Calculated properties

monoclinic AuNiSn4 [#14], (001)-oriented surface, 13.2 Å thick by r²SCAN -> surface energy 0.38 J/m2
tetragonal Al2BaPt2 [#129], (100)-oriented surface, 6.6 Å thick by PBEsol -> work function 3.44 eV
orthorhombic Hg2S3Zn [#36] by r²SCAN -> formation energy -0.48 eV/atom
rhombohedral CoIr [#160] by PBEsol (remark: not the ground state) -> lattice constant a 2.635 Å, lattice constant c 49.80 Å
tetragonal CrTiV2 [#123] by PET-OMat-S (machine-learned potential) -> formation energy 0.01 eV/atom
rhombohedral BiCaO3 [#146], point defect Na_Ca (site 2 of 2), dopant: Na, 25% by PBEsol (remark: doubtful: the moment doesn't fit the electron count, so bands are partly filled on this k-mesh) -> net spin moment of the cell 0.875 μB, largest spin moment on one atom 0.137 μB
tetragonal Ge3Ir4MgSr2 [#115], point defect v_Ge^{×} (5-fold site), 30-atom supercell, referenced to the pure elements by PBEsol -> formation energy 3.81 eV
tetragonal C2Hf4N3Nb [#107], (110)-oriented surface, 9.0 Å thick by r2SCAN+SOC -> work function 2.51 eV
monoclinic Ag3Pd2Sn [#5] by HSE06 -> density of states within about 0.4 eV of the Fermi level 0.278 states/eV per atom, energy of mixing from Pd5Sn and Ag5Sn in the R32 structure -34.10 meV/atom
BaSr2Ca4 [P3m1], (11-20) surface, 6.0 Å film by AM05 -> work function 1.03 eV
orthorhombic Cu2S3Si [#36], (110)-oriented surface, 10.9 Å thick by r²SCAN -> ionization energy 5.46 eV
monoclinic ordered Sn0.25Ge0.3125Si0.4375 [#8], point defect C_Si (site 1 of 7), 1 of 14 replaced by r2SCAN+rVV10 -> substitution energy 2.08 eV
tetragonal Hf5Rh4Ru [#123], (110)-oriented surface, 4.6 Å thick by HSE06 -> work function 3.88 eV
cubic Al4CuNi3 [#229], point defect Cu_Al^{×}, 32 atoms per supercell by r2SCAN+rVV10 -> density of states within about 0.4 eV of the Fermi level 0.361 states/eV per atom
hexagonal LiPSr [#187], (11-20)-oriented surface, 10.6 Å thick by r²SCAN -> electron affinity 2.41 eV
hexagonal SnTe [#194], (10-10)-oriented surface, 11.2 Å thick by PBEsol -> work function 4.41 eV; vs expt.: SnTe (cubic, Fm-3m): work function = 5.4 eV (298 K)
orthorhombic Co2Mg3Y2 [#65], (100)-oriented surface, 3.7 Å thick by HISS -> net magnetic moment 0.37 μB/atom
orthorhombic Pd3Ta [#59], (001)-oriented surface, 9.7 Å thick by PET-OMat-S (machine-learned potential) -> surface energy 1.64 J/m2
tetragonal MoTa7 [#123], point defect Re_Mo, 1 of 4 replaced by r²SCAN -> density of states within about 0.4 eV of the Fermi level 1.121 states/eV per atom
trigonal CoCuIrRh [#156], (11-20)-oriented surface, 4.0 Å thick by HSE06 -> density of states within about 0.2 eV of the Fermi level 0.289 states/eV per atom, spin polarisation near the Fermi level -7.98 %, largest spin moment on one atom 2.393 μB
orthorhombic Pb5S4Se4Sn3 [#25] by HSE06 -> calculated widest gap near the Fermi level 0.968 eV, calculated gap between filled and empty levels 0.968 eV
M-O4TaY [#15], point defect C_O (3-fold site), dopant: C, 6.25% by BEEF-vdW -> net spin moment of the cell 2 μB, largest spin moment on one atom 0.694 μB
WTiSiC3 [P3m1], (11-20) surface, 7.9 Å film by PBEsol -> calculated band gap 0.00 eV
rhombohedral AsCl6LiNaRb [#146] by PBEsol -> volume 28.3 Å³/atom
MgZn5SeTe5 [P3m1] by HSE06 -> calculated widest gap near the Fermi level 2.206 eV, calculated gap between filled and empty levels 2.206 eV
orthorhombic Ga2Hf5Ir [#69], point defect v_Hf^{×} (6-fold site), 32 atoms per supercell by r²SCAN -> density of states within about 0.4 eV of the Fermi level 0.854 states/eV per atom
rhombohedral C2CuNZr4 [#166], (11-20)-oriented surface, 4.9 Å thick by HISS (remark: doubtful: it includes the strain energy of another functional's geometry) -> surface energy 2.69 J/m2
MgZnTe2 [Pna21], (010) surface, 13.3 Å film by PBEsol -> electron affinity 3.34 eV
cubic GaMg3 [#221] by LDA -> density of states within about 0.4 eV of the Fermi level 0.427 states/eV per atom
trigonal In2La2NiPt3 [#156], (11-20)-oriented surface, 4.6 Å thick by HISS -> calculated band gap 0.00 eV
rhombohedral Ag4Au [#166] by r²SCAN -> volume 17.3 Å³/atom
hexagonal Al3CuY2 [#194], (10-10)-oriented surface, 4.8 Å thick by HSE06 -> calculated band gap 0.00 eV